With HSE06 under pressure (with r2SCAN's cells and pressures), we obtain for RbInS2 in I-4m2 a volume deformation potential a_V of the HSE06 gap of -3.71 eV and a HSE06 volume deformation potential of the minimum direct band gap of -3.59 eV.

With HSE06, on r2SCAN+rVV10's cells, we obtain for KTl3Cl4 in Pm-3m a volume deformation potential a_V of the HSE06 gap of 4.47 eV and a dE_g/dP (HSE06) of -187.5 meV per GPa.

With HSE06 under pressure (with r2SCAN's cells and pressures), we obtain for Rb2NaLiTe2 in P-4m2 a volume deformation potential a_V of the HSE06 gap of -3.34 eV and a HSE06 volume deformation potential of the minimum direct band gap of -3.55 eV.

With HSE06 under pressure (with r2SCAN+rVV10's cells and pressures), we obtain for Br5 Cs1 Tl4 in P4/mmm, no. 123 a volume deformation potential a_V of the HSE06 gap of 2.61 eV and a HSE06 volume deformation potential of the minimum direct band gap of 2.34 eV.

Calculations on Ga2 Se4 Si1 in I222, no. 23 with HSE06, on r2SCAN's cells yield a volume deformation potential a_V of the HSE06 gap of 4.02 eV and a dE_g/dP (HSE06) of -216.6 meV per GPa.

With HSE06 under pressure (with r2SCAN's cells and pressures), we obtain for ordered Cs1.5Li1.5As in R-3m, no. 166 a volume deformation potential a_V of the HSE06 gap of -3.31 eV and a HSE06 volume deformation potential of the minimum direct band gap of -3.64 eV.

With HSE06, on r2SCAN's cells, we obtain for CaSe (calcium selenide) in P63/mmc, no. 194 a volume deformation potential a_V of the HSE06 gap of 1.35 eV and a dE_g/dP (HSE06) of -27.6 meV per GPa.

With HSE06 under pressure (with r2SCAN+rVV10's cells and pressures), we obtain for Rb2AgIrCl6 in Fm-3m a volume deformation potential a_V of the HSE06 gap of -0.49 eV and a HSE06 volume deformation potential of the minimum direct band gap of -0.49 eV.

Calculations on F6 Na1 Rb2 Rh1 in Fm-3m, no. 225 with HSE06 under pressure (with r2SCAN+rVV10's cells and pressures) yield a volume deformation potential a_V of the HSE06 gap of -1.43 eV and a HSE06 volume deformation potential of the minimum direct band gap of -1.43 eV.